According to ωB97M(2)//PBE0-D3(BJ), the gas-phase reaction BH2(NH2) → BH2 + NH2 (remark: not checked against measurements) has a bond dissociation enthalpy at 298 K of 598.0 kJ/mol. At the PBE0-D3(BJ) level, the gas-phase reaction NiCl2(C2H4) → NiCl2 + C2H4 (remark: this method missed its lab check) shows a bond dissociation enthalpy at 298 K of 61.1 kJ/mol and a reaction entropy at 298 K and 1 bar of 124 J/(mol K). At the r2SCAN-D4//PBE0-D3(BJ) level, the gas-phase reaction MnCl2 → MnCl + Cl shows a bond dissociation enthalpy at 298 K of 439.6 kJ/mol. At the CCSD(T)//PBE0-D3(BJ) level, the gas-phase reaction TeHMe → TeMe + H (remark: spin-orbit coupling is treated only roughly) shows a bond dissociation enthalpy at 298 K of 268.5 kJ/mol. At the r2SCAN-D4//PBE0-D3(BJ) level, the gas-phase reaction Sn(C5Me5)2 → Sn(C5Me5) + C5Me5 (remark: not checked against measurements) shows a bond dissociation enthalpy at 298 K of 215.9 kJ/mol. At the ωB97M(2)//PBE0-D3(BJ) level, the gas-phase reaction WF5(NHtBu) → WF5 + NHtBu (remark: not checked against measurements) shows a bond dissociation enthalpy at 298 K of 328.7 kJ/mol. At the ωB97M(2)//PBE0-D3(BJ) level, the gas-phase reaction MoI4 → MoI3 + I shows a bond dissociation enthalpy at 298 K of 232.5 kJ/mol. At the CCSD(T)//PBE0-D3(BJ) level, the gas-phase reaction Bi(OH) → Bi + OH (remark: not checked against measurements) shows a bond dissociation enthalpy at 298 K of 255.8 kJ/mol. According to r2SCAN-D4//PBE0-D3(BJ), the gas-phase reaction Ge(OMe)2 → Ge(OMe) + OMe (remark: not checked against measurements) has a bond dissociation enthalpy at 298 K of 367.2 kJ/mol. At the r2SCAN-D4//PBE0-D3(BJ) level, the gas-phase reaction HfF4(PMe3) → HfF4 + PMe3 (remark: not checked against measurements) shows a bond dissociation enthalpy at 298 K of 87.0 kJ/mol. According to CCSD(T)//PBE0-D3(BJ), the gas-phase reaction Ti(OMe)3(OtBu) → Ti(OMe)3 + OtBu (remark: not checked against measurements) has a bond dissociation enthalpy at 298 K of 414.1 kJ/mol. At the r2SCAN-D4//PBE0-D3(BJ) level, the gas-phase reaction TeEt2 → TeEt + Et shows a bond dissociation enthalpy at 298 K of 192.7 kJ/mol. According to ωB97M(2)//PBE0-D3(BJ), the gas-phase reaction MoOCl4 → MoCl4 + O (remark: not checked against measurements) has a bond dissociation enthalpy at 298 K of 483.5 kJ/mol. According to r2SCAN-D4//PBE0-D3(BJ), the gas-phase reaction Ta(NEt)H3 → Ta(NEt)H2 + H (remark: not checked against measurements) has a bond dissociation enthalpy at 298 K of 327.0 kJ/mol. At the CCSD(T)//PBE0-D3(BJ) level, the gas-phase reaction ReF4 → ReF3 + F shows a bond dissociation enthalpy at 298 K of 448.0 kJ/mol. According to CCSD(T)//PBE0-D3(BJ), the gas-phase reaction InMe2(NHMe) → InMe2 + NHMe (remark: not checked against measurements) has a bond dissociation enthalpy at 298 K of 292.9 kJ/mol. At the r2SCAN-D4//PBE0-D3(BJ) level, the gas-phase reaction WOF4(NH2Me) → WOF4 + MeNH2 (remark: this method missed its lab check) shows a bond dissociation enthalpy at 298 K of 112.6 kJ/mol. According to ωB97M(2)//PBE0-D3(BJ), the gas-phase reaction Ag(OtBu) → Ag + OtBu (remark: not checked against measurements) has a bond dissociation enthalpy at 298 K of 195.2 kJ/mol. At the PBE0-D3(BJ) level, the gas-phase reaction ScI2 → ScI + I (remark: not checked against measurements; a ground state's spin is unsure) shows a bond dissociation enthalpy at 298 K of 362.2 kJ/mol and a reaction entropy at 298 K and 1 bar of 99 J/(mol K). At the CCSD(T)//PBE0-D3(BJ) level, the gas-phase reaction NHBr2 → NHBr + Br (remark: not checked against measurements) shows a bond dissociation enthalpy at 298 K of 161.0 kJ/mol. According to r2SCAN-D4//PBE0-D3(BJ), the gas-phase reaction Ni(CO)3(NMe3) → Ni(CO)2(NMe3) + CO (remark: this method missed its lab check) has a bond dissociation enthalpy at 298 K of 139.6 kJ/mol. According to r2SCAN-D4//PBE0-D3(BJ), the gas-phase reaction Ag(EtCp) → Ag + EtCp (remark: not checked against measurements) has a bond dissociation enthalpy at 298 K of 136.0 kJ/mol. According to r2SCAN-D4//PBE0-D3(BJ), the gas-phase reaction WCl5(thf) → WCl5 + THF (thf: tetrahydrofuran) (remark: this method missed its lab check; spin-orbit coupling is treated only roughly) has a bond dissociation enthalpy at 298 K of 96.3 kJ/mol. According to r2SCAN-D4//PBE0-D3(BJ), the gas-phase reaction AuMe3(SMe2) → AuMe3 + Me2S (remark: this method missed its lab check) has a bond dissociation enthalpy at 298 K of 120.6 kJ/mol.